Simulation summary

scalar-relativistic r²SCAN run on isolated neutral Sc–Ni diatomic system, lowest electronic state identified finished: energy of the highest occupied orbital at an internuclear distance of 0.2 Å = -4.71 eV, energy of the highest occupied orbital at an internuclear distance of 0.25 Å = -4.61 eV, energy of the highest occupied orbital at an internuclear distance of 0.3 Å = -4.81 eV, energy of the highest occupied orbital at an internuclear distance of 0.35 Å = -5.15 eV, energy of the highest occupied orbital at an internuclear distance of 0.4 Å = -5.45 eV, energy of the highest occupied orbital at an internuclear distance of 0.45 Å = -4.21 eV